Calculated properties

hydroxylated monoclinic HfO$_{2}$($\bar{1}$11) surface (2.3 terminal OH/nm², 2.3 bridging OH/nm²), surface O atom (bonded to 2 Hf, and to Ta of the adsorbate; 0.6 Å below the adsorbate-free surface's top heavy atom) beside the adsorbed product of the step O-Ta(NMe2)4* + H2O → O-Ta(NMe2)3(OH)* + HNMe2 (earlier: Ta(NMe2)5 binds at O-H and loses NMe2 as HNMe2), adsorbate coverage of 0.76 per nm² | r2SCAN+rVV10 (remark: the product may have lower forms) | shortest bond length O-Hf: 2.11 Å | longest bond length O-Hf: 2.20 Å | bond length O-Ta (to the adsorbate): 2.01 Å